Relaxed structures from a DFT study of Hf(NMe2)4 adsorbed on GaN(10-10), with one OH on each top Ga and one H on each top N

They can include metastable forms and reference structures, such as a clean host or a free molecule. Learned potentials proposed many of the starting structures, and made any amorphous part.

A slab (C8Ga48H48HfN52O12), relaxed in r2SCAN+rVV10 with the first 66 atoms held:
169
Lattice="10.8451 0 0 -4.9375 9.0948 0 0 0 38" pbc="T T F"
H 3.904 1.335 5
H 6.695 2.85 5.001
H -1.358 4.366 5.001
H 1.434 5.881 5.001
H 4.227 7.397 5
H -3.826 8.913 5
O 1.875 0.175 5.474
O 4.667 1.692 5.474
O 7.458 3.207 5.474
O -0.595 4.723 5.474
O 2.197 6.238 5.474
O 4.99 7.754 5.474
H 8.355 1.286 6.27
H 0.302 2.801 6.27
H 3.094 4.317 6.27
H 5.886 5.833 6.27
H -2.167 7.349 6.27
H 0.626 8.865 6.27
Ga 1.416 0.73 7.147
Ga 4.208 2.245 7.147
Ga 7 3.761 7.147
Ga -1.053 5.277 7.147
Ga 1.739 6.793 7.147
Ga 4.531 8.308 7.147
N 8.535 0.926 7.213
N 0.482 2.442 7.213
N 3.275 3.957 7.213
N 6.067 5.473 7.213
N -1.986 6.989 7.213
N 0.806 8.505 7.213
Ga 6.812 0.773 8.089
N 3.098 0.956 8.089
Ga -1.241 2.288 8.089
N 5.89 2.471 8.09
Ga 1.551 3.804 8.089
N -2.163 3.987 8.09
Ga 4.343 5.32 8.089
N 0.629 5.503 8.089
Ga -3.71 6.836 8.089
N 3.421 7.019 8.089
Ga -0.918 8.352 8.089
N -4.632 8.535 8.089
Ga 0.002 0.001 9.917
N 7.124 0.199 9.915
Ga 2.794 1.516 9.917
N -0.929 1.715 9.915
Ga 5.586 3.032 9.918
N 1.863 3.231 9.915
Ga -2.467 4.548 9.918
N 4.656 4.747 9.915
Ga 0.325 6.064 9.917
N -3.397 6.262 9.915
Ga 3.117 7.58 9.917
N -0.605 7.778 9.915
Ga 5.424 0.001 10.837
N 1.702 0.199 10.839
Ga 8.216 1.518 10.838
N 4.494 1.715 10.839
Ga 0.163 3.033 10.837
N 7.285 3.231 10.84
Ga 2.955 4.549 10.837
N -0.767 4.746 10.839
Ga 5.747 6.064 10.838
N 2.025 6.262 10.839
Ga -2.306 7.58 10.837
N 4.817 7.778 10.839
Ga 1.393 0.758 12.674
N 8.522 0.957 12.672
Ga 4.188 2.277 12.67
N 0.462 2.47 12.67
Ga 6.981 3.792 12.671
N 3.26 3.989 12.666
Ga -1.073 5.305 12.67
N 6.054 5.508 12.672
Ga 1.722 6.825 12.667
N -2.008 7.016 12.667
Ga 4.52 8.341 12.675
N 0.795 8.538 12.66
Ga 6.82 0.759 13.585
N 3.094 0.961 13.588
Ga -1.233 2.271 13.601
N 5.889 2.472 13.593
Ga 1.558 3.788 13.584
N 8.68 3.985 13.593
Ga 4.351 5.308 13.583
N 0.634 5.502 13.579
Ga -3.702 6.826 13.606
N 3.423 7.023 13.591
Ga -0.914 8.344 13.565
N -4.631 8.54 13.615
N 7.121 0.196 15.419
Ga 2.777 1.522 15.418
N -0.928 1.709 15.438
Ga 5.577 3.055 15.415
N 1.859 3.224 15.413
Ga -2.479 4.567 15.416
N 4.652 4.749 15.409
Ga 0.311 6.088 15.395
N 7.444 6.263 15.441
Ga 3.117 7.599 15.411
N -0.595 7.784 15.371
Ga 0.013 0.016 15.457
N 1.743 0.153 16.316
N 4.505 1.696 16.281
N 7.302 3.201 16.294
Ga 2.966 4.515 16.344
N -0.754 4.732 16.261
N 2.038 6.238 16.276
N 4.831 7.747 16.311
Ga 0.474 9.074 16.306
Ga 8.223 1.487 16.361
Ga 0.17 3.026 16.357
Ga 5.754 6.031 16.366
Ga -2.248 7.532 16.39
H 4.298 2.006 17.236
H 7.091 3.544 17.237
H -0.954 5.123 17.192
H 1.861 6.583 17.222
H 1.646 0.458 17.295
H 4.625 8.088 17.256
O 8.343 0.765 18.036
O 3.157 3.89 18.045
O 5.846 5.243 18.017
O -1.683 6.881 17.963
O 0.34 2.513 18.084
O 0.629 8.499 18.055
H 3.964 4.262 18.433
H 1.198 2.768 18.451
H 1.348 8.971 18.503
H 8.99 1.22 18.59
H 6.444 5.665 18.644
H -3.902 7.679 18.74
H 0.985 5.585 18.823
H 0.265 0.153 19.079
H 2.49 7.402 19.241
C -3.928 8.52 19.44
H 5.292 1.61 19.465
N 2.328 0.025 19.562
Hf -0.986 7.747 19.646
H -2.24 4.883 19.659
N 0.954 6.022 19.742
H 3.071 5.873 19.942
C 2.278 6.628 19.977
H 1.356 1.785 20.209
H 6.745 1.331 20.448
H 3.116 1.8 20.393
H -0.085 4.305 20.39
H -4.305 8.123 20.399
C 2.23 1.17 20.457
C 5.641 1.286 20.452
H 1.653 4.279 20.745
C 0.762 4.913 20.698
C -2.516 5.204 20.669
H 7.225 5.226 20.727
N 0.203 9.067 20.779
N -1.945 6.492 20.972
H 2.28 7.097 20.96
H 5.301 2.049 21.173
H -2.193 4.417 21.372
H 2.104 0.876 21.514
H 0.554 5.325 21.685
C 0.563 8.741 22.142
C -2.36 6.942 22.284
H 1.651 8.818 22.309
H -3.455 6.913 22.396
H 0.268 7.718 22.397
H -2.042 7.972 22.465
H 5.025 0.32 22.876
H -1.941 6.319 23.092

A slab (C8Ga48H48HfN52O12), relaxed in r2SCAN+rVV10 with the first 66 atoms held:
169
Lattice="10.8451 0 0 -4.9375 9.0948 0 0 0 38" pbc="T T F"
H 3.904 1.335 5
H 6.695 2.85 5.001
H -1.358 4.366 5.001
H 1.434 5.881 5.001
H 4.227 7.397 5
H -3.826 8.913 5
O 1.875 0.175 5.474
O 4.667 1.692 5.474
O 7.458 3.207 5.474
O -0.595 4.723 5.474
O 2.197 6.238 5.474
O 4.99 7.754 5.474
H 8.355 1.286 6.27
H 0.302 2.801 6.27
H 3.094 4.317 6.27
H 5.886 5.833 6.27
H -2.167 7.349 6.27
H 0.626 8.865 6.27
Ga 1.416 0.73 7.147
Ga 4.208 2.245 7.147
Ga 7 3.761 7.147
Ga -1.053 5.277 7.147
Ga 1.739 6.793 7.147
Ga 4.531 8.308 7.147
N 8.535 0.926 7.213
N 0.482 2.442 7.213
N 3.275 3.957 7.213
N 6.067 5.473 7.213
N -1.986 6.989 7.213
N 0.806 8.505 7.213
Ga 6.812 0.773 8.089
N 3.098 0.956 8.089
Ga -1.241 2.288 8.089
N 5.89 2.471 8.09
Ga 1.551 3.804 8.089
N -2.163 3.987 8.09
Ga 4.343 5.32 8.089
N 0.629 5.503 8.089
Ga -3.71 6.836 8.089
N 3.421 7.019 8.089
Ga -0.918 8.352 8.089
N -4.632 8.535 8.089
Ga 0.002 0.001 9.917
N 7.124 0.199 9.915
Ga 2.794 1.516 9.917
N -0.929 1.715 9.915
Ga 5.586 3.032 9.918
N 1.863 3.231 9.915
Ga -2.467 4.548 9.918
N 4.656 4.747 9.915
Ga 0.325 6.064 9.917
N -3.397 6.262 9.915
Ga 3.117 7.58 9.917
N -0.605 7.778 9.915
Ga 5.424 0.001 10.837
N 1.702 0.199 10.839
Ga 8.216 1.518 10.838
N 4.494 1.715 10.839
Ga 0.163 3.033 10.837
N 7.285 3.231 10.84
Ga 2.955 4.549 10.837
N -0.767 4.746 10.839
Ga 5.747 6.064 10.838
N 2.025 6.262 10.839
Ga -2.306 7.58 10.837
N 4.817 7.778 10.839
Ga 1.401 0.757 12.674
N 8.524 0.957 12.662
Ga 4.186 2.272 12.67
N 0.47 2.471 12.665
Ga 6.981 3.794 12.67
N 3.258 3.985 12.663
Ga -1.072 5.309 12.672
N 6.057 5.507 12.668
Ga 1.717 6.823 12.669
N -2.001 7.021 12.678
Ga 4.516 8.339 12.669
N 0.783 8.532 12.672
Ga 6.82 0.761 13.574
N 3.099 0.954 13.603
Ga -1.231 2.276 13.579
N 5.889 2.471 13.582
Ga 1.561 3.79 13.586
N -2.164 3.99 13.598
Ga 4.351 5.306 13.575
N 0.627 5.503 13.595
Ga -3.7 6.822 13.604
N 3.422 7.019 13.58
Ga -0.911 8.335 13.613
N -4.63 8.534 13.596
Ga 0.005 0.015 15.422
N 7.136 0.206 15.391
Ga 2.79 1.522 15.433
N -0.921 1.714 15.403
Ga 5.569 3.044 15.402
N 1.87 3.225 15.411
Ga -2.479 4.571 15.421
N 4.653 4.74 15.391
Ga 0.317 6.084 15.42
N 7.441 6.262 15.442
Ga 3.107 7.598 15.4
N -0.609 7.776 15.457
N 1.721 0.164 16.31
Ga 8.234 1.495 16.324
N 4.523 1.679 16.296
Ga 0.184 3.001 16.337
N 7.295 3.203 16.279
Ga 2.969 4.529 16.34
N -0.749 4.715 16.299
N 2.044 6.239 16.274
N 4.829 7.751 16.283
Ga 5.739 6.028 16.359
Ga -2.294 7.544 16.427
Ga 0.53 9.061 16.375
H 4.324 2.026 17.239
H 7.078 3.507 17.231
H -0.927 5.066 17.245
H 1.858 6.598 17.219
H 4.619 8.086 17.226
H 1.521 0.514 17.256
O 8.462 0.91 18.038
O 0.408 2.245 17.983
O 3.182 3.925 18.038
O 5.806 5.262 18.016
O 1.01 8.437 18.016
O -2.079 6.946 18.114
H 1.785 8.919 18.344
H 9.285 1.255 18.411
H 3.994 4.326 18.388
H 1.107 2.678 18.492
H 3.941 0.313 18.809
H 7.829 4.737 18.814
H 5.943 5.867 18.784
H 2.969 1.805 18.97
H 5.669 8.585 19.018
H -1.21 3.225 19.3
H 4.307 7.448 19.259
H -0.676 4.922 19.403
C 3.337 0.911 19.495
C 5.163 7.945 19.746
C -1.341 4.17 19.832
N 8.111 4.638 19.789
H 7.399 2.634 19.917
Hf -2.689 7.154 19.978
N 2.266 0.12 20.054
H 6.186 3.9 20.215
H 4.028 1.281 20.274
N 6.099 6.989 20.31
C 7.225 3.618 20.371
H 0.086 8.048 20.536
H 4.737 8.608 20.513
H 1.001 1.737 20.591
H -1.045 4.03 20.871
C 1.53 0.88 21.04
H 4.629 5.64 21.052
H 7.417 3.538 21.442
C 5.473 6.258 21.397
H 0.784 0.257 21.538
N -1.324 6.79 21.465
H 0.79 6.755 21.509
C -0.047 7.471 21.457
H 2.197 1.285 21.818
H 6.187 5.596 21.891
H 5.076 6.945 22.159
H 0.063 8.162 22.308
H -2.427 5.414 22.603
C -1.482 5.966 22.635
H -0.67 5.226 22.737
H -1.483 6.559 23.564

The free adsorbate (C8H24HfN4), relaxed in r2SCAN+rVV10:
37
C8H24HfN4
Hf 0.025 0.016 0.012
C -2.524 1.362 -1.248
N -1.938 0.287 -0.48
C -2.942 -0.644 -0.007
H -3.05 0.986 -2.139
H -3.258 1.932 -0.657
H -1.756 2.062 -1.583
H -3.699 -0.147 0.619
H -2.485 -1.434 0.597
H -3.476 -1.128 -0.839
C 0.083 -2.508 -1.811
N 0.82 -1.453 -1.15
C 2.232 -1.502 -1.473
H 0.443 -3.503 -1.511
H -0.98 -2.448 -1.568
H 0.177 -2.447 -2.906
H 2.769 -0.685 -0.982
H 2.407 -1.414 -2.556
H 2.691 -2.447 -1.146
C 1.236 2.17 -1.612
N 1.081 1.734 -0.239
C 1.748 2.609 0.695
H 0.749 1.469 -2.301
H 2.295 2.227 -1.907
H 0.791 3.161 -1.785
H 1.62 2.245 1.716
H 2.829 2.67 0.494
H 1.354 3.635 0.648
C -0.546 0.259 2.899
N 0.141 -0.59 1.945
C 0.725 -1.753 2.569
H -0.998 1.124 2.396
H -1.357 -0.274 3.418
H 0.137 0.65 3.668
H 1.224 -2.372 1.822
H 1.466 -1.476 3.333
H -0.036 -2.372 3.07
